DFT results

Task: estimate the LDA result for ThSi2-type BaGe2 (I41/amd).
Answer: theoretical band-gap energy 0.0 eV
In the lab, BaGe2 (orthorhombic, Pnma) shows a band gap of 1.0 eV.

Task: estimate the RPBE result for orthorhombic Ba2 Bi1 Fe1 S5 (Pnma, no. 62).
Answer: E_f -1.2 eV per atom

Q: What does HSE06 give for BeAl6O10 (P21/c)?
A: The theoretical band-gap energy is 7.5 eV.

Q: What does r2SCAN+rVV10 give for skutterudite iridium triarsenide?
A: The atomization energy per atom is 4.68 eV per atom.